DFT results

When P63/mmc Co(0001) on Pm-3n V3Si(111) is calculated with r2SCAN+rVV10, the work of separation is 4.41 J/m², the shortest distance across is 2.34 Å and the contact potential is 0.91 eV.
When N-terminated Ti3AlN (111) with a TiAl (101) overlayer is calculated with r2SCAN+rVV10, the work of separation is 3.77 J/m², the work of adhesion (at most twice the metal's surface energy) is 3.77 J/m², the contact angle is 33 degrees and the spacing is 1.18 Å.
When a β-AlGaO3/β-Al0.75Ga1.25O3 heterostructure, strained to β-AlGaO3 (−201) is calculated with a dielectric-dependent hybrid + SOC (remark: this method failed a lab check: barrier for holes), the hole barrier from the first layer into the second is -0.075 eV.
We ran r2SCAN+rVV10 on Pt-terminated PtCoO2 (0001) with an Ag (111) overlayer and found that its work of separation is 3.75 J/m², its work of adhesion (at most twice the metal's surface energy) is 2.48 J/m², its contact angle is 0 degrees and its spacing is 2.39 Å.
We ran r2SCAN+rVV10 on a VN (100) (Fm-3m)/CoB (110) (Pnma) stack and found that its work of separation is 2.91 J/m², its shortest distance across is 1.45 Å and its contact potential is -1.65 eV.
When a MgS/Cd0.25Mg0.75S heterostructure, strained to GaAs (001) is calculated with HSE06 + SOC, the electron barrier from the first layer into the second is -0.510 eV, the hole barrier from the first layer into the second is -0.319 eV, the computed first layer's gap is 4.534 eV and the computed second layer's gap is 3.705 eV.
When 1L PtS2 contacted by Mo (100) is calculated with r2SCAN+rVV10 (remark: the sheet didn't stay whole), the unrelaxed work of separation is 3.944 J/m², the spacing is 1.883 Å, the work function of the contact is 3.916 eV and the change of vacuum level on adding the sheet is 1.634 eV.
When a NbN (10-10) (P-6m2)/Pd7Se2 (10-1) (P21/c) stack is calculated with r2SCAN+rVV10, the work of separation is 1.98 J/m², the shortest distance across is 2.04 Å and the contact potential is 0.43 eV.
We ran r2SCAN+rVV10 with HSE06 band edges on Ca3SnO (110) (Pm-3m) covered by ThNi2 (10-10) (P6/mmm) (remark: this method failed a lab check: a barrier's change between two metals on one substrate) and found that its electron barrier is 0.29 eV and its hole barrier is -0.05 eV.
When Pmc21 InGaN2(110) [wurtzite (10-10)] on Pnma TaVO5(100) is calculated with r2SCAN+rVV10, the work of separation is 0.47 J/m², the shortest distance across is 1.97 Å and the interface dipole is -0.83 eV.
We ran a dielectric-dependent hybrid + SOC on a PbSnO3/KTaO3 heterostructure, strained to KTaO3 (001) (remark: this method failed a lab check: barrier for electrons) and found that its electron barrier from the first layer into the second is 0.023 eV.
We ran r2SCAN+rVV10 on SrHfO3 (001) with a V (110) overlayer and found that its spacing is 1.39 Å.
When a Ru2Si (001) (Pnma)/NdPO4 (010) (P21/c) stack is calculated with r2SCAN+rVV10 (remark: this method failed a lab check: work of separation), the work of separation is 0.75 J/m².
We ran r2SCAN+rVV10 on Co(0001) on Ga-ended Ti2GaC(0001) (211 MAX structure) (remark: this method failed its lab check) and found that its work of separation is 3.65 J/m², its work of adhesion (at most twice the metal's surface energy) is 3.65 J/m² and its contact angle is 64 degrees.
When CaBr2 (110) (Pnnm) covered by TiSi2 (010) (Fddd) is calculated with r2SCAN+rVV10 with HSE06 band edges (remark: this method failed a lab check: a barrier's change between two metals on one substrate), the electron barrier is 2.55 eV and the hole barrier is 3.33 eV.
We ran r2SCAN with hybrid band edges on amorphous Ge2Ta2O9 on GaN (remark: a learned potential made the glass) and found that its hole barrier is 1.638 eV.
We ran r2SCAN+rVV10 on an Au (111) (Fm-3m)/As (0001) (R-3m) stack and found that its work of separation is 1.00 J/m², its shortest distance across is 2.58 Å and its contact potential is 0.85 eV.
We ran r2SCAN meta-GGA on Pd(001)/GaAs(001) interface with Sn on the Ga site (2D concentration of 1.56×10¹⁴ atoms per cm²) (remark: the reference site may not be converged; a lone dopant may differ; an idealized interface; this method failed its lab check on Si and Ge) and found that its segregation energy (from the interior of GaAs) is -1.32 eV.
When YAs on ZnS(001) is calculated with r2SCAN meta-GGA, the interface energy is -0.58 J/m².
When an Ag (110) (Fm-3m)/MoO3 (100) (Pnma) stack is calculated with r2SCAN+rVV10, the shortest distance across is 2.17 Å and the interface dipole is -2.42 eV.
We ran r2SCAN with hybrid band edges on amorphous Al0.9Hf0.1O1.55 on 4H-SiC (remark: a learned potential made the glass) and found that its hole barrier is 3.011 eV.
When Se in place of Ge or Si at the interface of Ge on Si(110) (1.59×10¹⁴ per cm²) is calculated with r2SCAN meta-GGA, the energy relative to the main interface site (in place of Ge, in the second atomic layer of Ge) is 0.00 eV and the energy relative to the main interface site (in place of Ge, in the interior of Ge) is -0.04 eV.
We ran r2SCAN meta-GGA on TaPt3 deposited on GaN (0001) and found that its interface energy is 1.97 J/m².
We ran r2SCAN+rVV10 with HSE06 band edges on Cu2MgSiS4 (110) (Pmn21) covered by TaAs (101) (I41md) (remark: this method failed a lab check: a barrier's change between two metals on one substrate) and found that its electron barrier is 1.75 eV and its hole barrier is 1.35 eV.